formula & symmetry & system & theory & remark & result \\
\hline
the reaction Al(CH3CH(CH2)CH3)3* + Ti(N(CH3)2)2Cl2* → Al(CH3CH(CH2)CH3)3Cl* + Ti(N(CH3)2)2Cl* on Al-terminated γ-TiAl(110) & - & - & optB88-vdW//rev-vdW-DF2 & the same calculation in rev-vdW-DF2 missed its lab check & activation barrier from the separately adsorbed reactants 0.32 eV \\
otherwise H-covered Si(111) & - & reaction SiH2Cl2(g) → SiH2Cl* + Cl* (dissociative adsorption) at two neighbouring top atoms (bare Si and bare Si), 1.15 nm² cell & HSE06-D3(BJ)//r²SCAN+rVV10 & r2SCAN+rVV10 missed its lab check on barriers & activation barrier (from the adsorbed state) 0.07 eV; transition-state energy (relative to the separated reactants) -0.41 eV; reverse barrier 2.33 eV; overall barrier (largest rise from any state to a later one) 0.07 eV \\
near-interface regular Si-Si bond in Si4O5N2 on Si(001) & - & 1.0 Å into the Si from interface 1, total charge 0, reaction: Si-Si + HF → Si-F + H-Si & RPBE + transition-state theory with a kT/h prefactor & one path at one site in one model; not checked against measurements & log10 of the zero-point-corrected forward rate per second (at 125 °C) -2.7; log10 of the zero-point-corrected forward rate per second (at 400 °C) 3.9; log10 of the zero-point-corrected reverse rate per second (at 125 °C) -7.1; log10 of the zero-point-corrected reverse rate per second (at 400 °C) 1.3 \\
Al & Fm-3m, No. 225 & cleavage along a (111) plane doped with Ni at Al sites, 3.63 Ni per nm² or 1 per 4 primitive cells of the plane, neutral cell, cut between atomic planes 2.30 Å apart, with Ni on the relaxed surface after cleaving & r²SCAN & - & Bader charge of Ni -1.47 e; shortest Ni-Al distance 2.475 Å; height of Ni above the outermost host atom -0.37 Å \\
amorphous InGaZnO4 & - & O atom (bonded to 1 In, 2 Ga and 1 Zn; 2.52 Å from the defect) at interstitial H (charge -1; as H on metal; nearest metals Ga at 1.8 Å, In at 2.0 Å, Zn at 2.3 Å, Ga at 2.9 Å and In at 3.2 Å) & r²SCAN & not checked against measurements; a learned potential made the glass; usually not the lowest form at this charge; includes a lasting rearrangement of the glass; without the cell's charged background, about 0.2 eV higher per unit of positive charge; with the core hole its sign may differ & initial-state O 1s binding-energy shift (relative to its element's mean in the defect-free film) -0.22 eV; initial-state O 1s binding-energy shift (relative to the same atom without the defect) -0.18 eV \\
amorphous Si3N4 surface with 4.3 NH2 nm⁻² and 4.3 NH nm⁻² & - & reaction N-H* + HfCp2Me2 → N-Hf(C5H5)2Me* + CH4 (HfCp2Me2 = bis(cyclopentadienyl)dimethylhafnium) at a full inhibitor layer of butanal (bound by butanal → C4H8O*; 0.9 per nm²), 1.16 nm² cell, gas at 10 Pa & transition-state theory on ωB97M-V//r²SCAN+rVV10 & not checked against measurements; its edge-sharing tetrahedra may be unusually reactive; one patch of a glass that a learned potential made; the slab has a lower form; with estimated vibrations & Arrhenius activation energy of the reaction from the adsorbed state (250 °C) 0.97 eV; log10 of the rate constant of the reaction from the adsorbed state in s⁻¹ (250 °C) 1.5; log10 of the reverse rate constant in s⁻¹ (250 °C) -9.1; log10 of the rate constant of desorption of the gaseous product in s⁻¹ (250 °C) 12.4; log10 of the reaction probability per collision (250 °C) -7.7 \\
4H-SiC & - & point defect v(C), 4H polytype, charge -1, spin 1/2, on the quasi-cubic site of C, about Cs symmetry, nucleus: Si with 3 C at 1.88 to 1.93 Å, with the most spin, mean of 2 alike & HSE & the isotropic part lacks core polarization & isotropic ²⁹Si hyperfine coupling a -294 MHz; axial ²⁹Si hyperfine coupling b (A∥ = a + 2b) -28.6 MHz \\
GaN(0001):H & - & reaction H* + H* → H2(g) (recombinative desorption) at two neighbouring top atoms (B-H and Ga-H), H on three top atoms in four, 1.05 nm² cell & RPBE//r²SCAN+rVV10 & not checked against measurements & reaction energy (to the separated products) 1.23 eV; reaction energy (to the adsorbed products, before desorption) 1.29 eV; desorption energy of the gaseous product -0.06 eV \\
unsupported 6-cation-layer (001) slab cleaved from ferroelectric o-Hf0.5Zr0.5O2 (Pca21) & - & polar axis c, Hf and Zr in alternate planes, with 1 × (NH2⁻ added on the positive face and H⁺ added on the negative face) per 26 Å² cell & one-shot HSE06 on r²SCAN+rVV10 orbitals and geometries & not checked against measurements; rough, as the bare film leaves this phase & energy change from the bare film (per pair of charges put on the faces, taking up NH3, negative if favorable) -0.154 eV \\
gas-phase reaction SnCl3(OEt) → SnCl3 + OEt & - & - & CCSD(T)//PBE0-D3(BJ) & not checked against measurements & bond dissociation enthalpy at 298 K 315.0 kJ/mol \\
thermally activated (plasma-free) ALD of CoSi2 on CoSi2(111) with Si termination, half-cycles in the order CoCl2, SiH3N(CH3)2 & - & doses: 10 Pa for 2 s then 100 Pa for 10 s, with 5 s purges & a mean-field microkinetic model on RPBE//rev-vdW-DF2 (worse than guessing on published processes) & this model missed its lab check; growth from the precursor alone may be false; some by-products' volatility is assumed; saturation is unsure, as dense layers rebuild the surface; no growth of CoSi2; that may be false, as this functional puts deposition too far uphill & net Co growth per cycle (200 °C) 0.00 atoms/nm²; net Si growth per cycle (200 °C) 0.00 atoms/nm²; net Co growth per cycle (300 °C) 0.00 atoms/nm²; net Si growth per cycle (300 °C) 0.00 atoms/nm²; net Co growth per cycle (400 °C) 0.00 atoms/nm²; net Si growth per cycle (400 °C) 0.00 atoms/nm² \\
Al3Ni & Pnma & Ni on Al's site, the 4c Al site & RPBE + dilute-defect thermodynamics & not checked against measurements & effective formation energy at low temperature (stoichiometric crystal) 1.29 eV \\